Computed values

KCu4AsS4 (space group P21) (on the r2SCAN structure) was studied in r2SCAN0, where its computed direct band gap equals 3.13 eV.